First-principles data

Q: What does r2SCAN+U give for Co1 O14 S2 Te2 Y2 (P-1)?
A: The phonon cutoff frequency is 1204 1/cm, the ωLO,max at Γ is 1202 1/cm, the mean vibrational frequency is 426 1/cm, the ΘD from the first moment of the phonon DOS is 818 K, the maximum phonon gap is 221 1/cm and the ZPE is 79.3 meV per atom.

Task: estimate the r2SCAN+rVV10 result for Cs2ThBr5Cl (I4mm).
Answer: phonon cutoff frequency 289 1/cm, ωLO,max at Γ 289 1/cm, mean vibrational frequency 87 1/cm, ΘD from the first moment of the phonon DOS 166 K, maximum phonon gap 64 1/cm and ZPE 16.1 meV per atom

Q: What does r2SCAN give for As1 F6 K1 (R-3)?
A: The phonon cutoff frequency is 734 1/cm, the ωLO,max at Γ is 734 1/cm, the mean vibrational frequency is 317 1/cm, the ΘD from the first moment of the phonon DOS is 608 K, the maximum phonon gap is 138 1/cm and the ZPE is 59.0 meV per atom.

Task: estimate the r2SCAN+U result for NiRhTeO6 (P42nm) (remark: may be too low, without LO-TO splitting).
Answer: phonon cutoff frequency 737 1/cm

Q: What does r2SCAN give for Cs2 O6 S2 (P63mc)?
A: The phonon cutoff frequency is 1270 1/cm, the ωLO,max at Γ is 1270 1/cm, the mean vibrational frequency is 418 1/cm, the ΘD from the first moment of the phonon DOS is 801 K, the maximum phonon gap is 288 1/cm and the ZPE is 77.7 meV per atom.
When it is measured, the Debye temperature is 180.2 K (hexagonal, 293 K, from elastic constants, Hill average of room-temperature constants).

Task: estimate the r2SCAN result for Ca1 Hf1 O7 Si2 (C2).
Answer: phonon cutoff frequency 1097 1/cm, ωLO,max at Γ 1097 1/cm, mean vibrational frequency 460 1/cm, ΘD from the first moment of the phonon DOS 883 K, maximum phonon gap 153 1/cm and ZPE 85.6 meV per atom

Task: estimate the r2SCAN+rVV10 result for C14H18O12S2Zn (P-1).
Answer: phonon cutoff frequency 3691 1/cm and ωLO,max at Γ 3691 1/cm

Q: What does r2SCAN+rVV10 give for Ca2 Sb2 Sr1 (P-3m1)?
A: The phonon cutoff frequency is 223 1/cm, the ωLO,max at Γ is 215 1/cm, the mean vibrational frequency is 123 1/cm, the ΘD from the first moment of the phonon DOS is 237 K, the maximum phonon gap is 8 1/cm and the ZPE is 23.0 meV per atom.

Task: estimate the r2SCAN result for Sr3YIrO6 (R-3c).
Answer: phonon cutoff frequency 601 1/cm, ωLO,max at Γ 601 1/cm, mean vibrational frequency 287 1/cm, ΘD from the first moment of the phonon DOS 551 K, maximum phonon gap 14 1/cm and ZPE 53.5 meV per atom

Q: What does r2SCAN give for Sr2CaF7 (C2/m) (remark: has imaginary modes; may be too low, without LO-TO splitting)?
A: The phonon cutoff frequency is 367 1/cm.

Task: estimate the r2SCAN result for HfZr2Ni4Sb4 (I-42m).
Answer: phonon cutoff frequency 255 1/cm, ωLO,max at Γ 255 1/cm, mean vibrational frequency 170 1/cm, ΘD from the first moment of the phonon DOS 326 K, maximum phonon gap 0 1/cm and ZPE 31.6 meV per atom

Task: estimate the r2SCAN result for S3 Sc2 (C2/c).
Answer: phonon cutoff frequency 408 1/cm, ωLO,max at Γ 408 1/cm, mean vibrational frequency 226 1/cm, ΘD from the first moment of the phonon DOS 433 K, maximum phonon gap 0 1/cm and ZPE 42.0 meV per atom

Q: What does r2SCAN+U give for Cr1 In2 O6 V1 (R3)?
A: The phonon cutoff frequency is 657 1/cm, the ωLO,max at Γ is 646 1/cm, the mean vibrational frequency is 358 1/cm, the ΘD from the first moment of the phonon DOS is 687 K, the maximum phonon gap is 24 1/cm and the ZPE is 66.6 meV per atom.

Q: What does r2SCAN give for RbNF6 (R-3)?
A: The phonon cutoff frequency is 791 1/cm, the ωLO,max at Γ is 791 1/cm, the mean vibrational frequency is 315 1/cm, the ΘD from the first moment of the phonon DOS is 605 K, the maximum phonon gap is 120 1/cm and the ZPE is 58.6 meV per atom.

Task: estimate the r2SCAN result for ordered CuAlSe1.5S0.5 (C2).
Answer: phonon cutoff frequency 447 1/cm, ωLO,max at Γ 447 1/cm, mean vibrational frequency 203 1/cm, ΘD from the first moment of the phonon DOS 389 K, maximum phonon gap 55 1/cm and ZPE 37.7 meV per atom

Task: estimate the r2SCAN+rVV10 result for Sr6TeSe3S2 (C2/m).
Answer: phonon cutoff frequency 245 1/cm, ωLO,max at Γ 245 1/cm, mean vibrational frequency 128 1/cm, ΘD from the first moment of the phonon DOS 246 K, maximum phonon gap 0 1/cm and ZPE 23.8 meV per atom